formula, case, theory, remark, "Ga 2p3/2 core ionization energy (relative to the vacuum level of the surface with no adsorbate, calibrated using one experimental peak) [eV]"
OH-terminated amorphous InGaZnO4 (6.9 OH nm⁻²), "surface Ga atom (bonded to 4 O, and to F of the adsorbate; 1.8 Å below the adsorbate-free surface's top heavy atom) beside reacted NF3 (split into FNO (with O from the slab, with no bond to the surface), F (on Ga and Zn) and F (on Ga)), coverage = 0.86/nm2", HSE06 ΔSCF on r²SCAN+rVV10 geometries, "its lab check passed, but had no case like this; one small patch, and a learned potential made the glass; the surface is metastable, as it has a lower form; its calibration, in a metal, may not carry over; other products may be lower", 1122.83